| Compound | Space group | Method | Result | experimental value |
|---|---|---|---|---|
| SrLa3W3ReN12 | R3 | DFT (r2SCAN) | ΔH$_f$ -1.03 eV per atom | - |
| (116) Pd1 Sn2 surface | No. 142 | DFT (r2SCAN) | electron work function 4.44 eV | - |
| matlockite-type NdOCl | - | r²SCAN+rVV10 | ΔH$_f$ -3.47 eV per atom | formation enthalpy = -241.7 kcal/mol (298 K) |
| Bi31 Gd1 O16 Se32 | No. 99 | r²SCAN+rVV10 | ΔH$_f$ -0.81 eV per atom | - |